Crystal & Symmetry & Case & Method & Remark & Result \\
\hline
LaPbBaPO$_6$ & F-43m & +2% biaxial strain in the (001) plane & HSE06@PBE & - & theoretical band gap 4.3 eV \\
AlGaPSb & P3m1 & +3% biaxial strain in the (0001) plane & PBEsol & - & strain energy E$_s$ 16.66 meV atom⁻¹; average of the two in-plane principal stresses (tension taken as positive) 3.653 GPa \\
PtCu4Al2 & R3m & - & PET-OMAD-S (machine-learned potential) & - & C$_{44}$ 60.95 GPa; ν$_H$ 0.312; polycrystalline longitudinal sound velocity 4.898 km/s; polycrystalline transverse sound velocity 2.561 km/s; Θ$_D$ (elastic) 361.5 K \\
Ti2TaCo6Pt3 & Pmm2 & - & PBE & doubtful: it includes the strain energy of another functional's geometry & enthalpy of formation -0.4 eV atom⁻¹ \\
ScAuZnO$_4$ & R3m & - & MACE-MPA-0 (machine-learned potential) & without LO-TO splitting & maximum zone-center phonon frequency (no LO-TO splitting) 524 1/cm \\
NiPtCoFe$_3$ & P4mm & +0.5% biaxial strain in the (001) plane & SevenNet-l3i5 (machine-learned potential) & - & V/N 12 Å³ per atom \\
Al4PAs2Sb & Pmm2 & - & GFN1-xTB (tight binding) & - & lowest ω$_{opt}$(Γ) (< 0 if imaginary) -28.53 1/cm \\
W2SeTe3 & P3m1 & - & rVV10 & - & K$_0$ 43 GPa \\
3R-MoSSe & - & - & PBE+D3(BJ) & - & calculated density 6.259 g/cm3; average nearest-neighbor distance 2.444 angstrom; lattice parameter a 3.216 angstrom; length of lattice vector c 18.39 angstrom; ⟨d⟩ from the Mo site to its 6 NNs 2.464 angstrom \\
nitratine (NaNO$_3$) & - & - & HSE06@PBE & - & theoretical band gap 5.2 eV \\
GaB$_2$N$_2$P & P3m1 & on the lattice of AlB2N2P & SCAN & - & electron effective mass m* 0.41 m₀ \\
AlGaInP$_3$ & P3m1 & on the lattice of InGaAlAs3 & rSCAN & - & theoretical band gap 1.0 eV \\
Si$_3$Ge$_3$N$_8$ & Pm & -1.5% biaxial strain in the (001) plane & PBEsol & - & electron effective mass m* 0.39 m₀ \\
TiZrBa$_2$O$_6$ & P4/mmm & -2% uniaxial strain along [110] & rigid-ion Morse (force field) & - & strain energy E$_s$ 4.409 meV atom⁻¹; uniaxial stress (tension positive) -5.138 GPa \\
InAlN2 & P3m1 & +0.5% biaxial strain in the (0001) plane & PBEsol & without LO-TO splitting & maximum zone-center phonon frequency (no LO-TO splitting) 702 1/cm \\
V8Mn2O15F5 & Amm2 & - & PBE+U & - & largest on-site spin moment 4.280 Bohr magnetons \\